First-principles data

Compound & Space group & Method & Electron band mass [m0] \\
\hline
Ge4F4I3Br & Cm & rVV10 & 0.51 \\
Mg3In2O6 & R3m & DFT (LDA) & 0.27 \\
MgCd2HgSe4 & Pmm2 & DFT (PBEsol) & 0.06 \\
MgBi2ZrO6 & R-3 & SCAN+rVV10 & 0.49 \\